- gas-phase dissociation SiCl(NMe2)3 → Si(NMe2)3 + Cl: r²SCAN-D4//ωB97X-D3(BJ) (remark: not checked against measurements) bond dissociation energy D_0 4.94 eV
- dissociation of gaseous AgCl(CO) into AgCl and CO: CCSD(T)//ωB97X-D3(BJ) (remark: not checked against measurements) bond dissociation energy D_0 1.12 eV